Simulation summary

ordered Hf0.5Zr0.5Al2 in F-43m, #216, Zr-site Sc, 1 of 4 replaced
functional: LDA
remark: doubtful: it includes the strain energy of another functional's geometry
substitutional energy: 0.18 eV

Ge5S2Se2Te in Cm, (010) surface, 3.9 Å film
functional: r2SCAN
electron affinity χ: 3.93 eV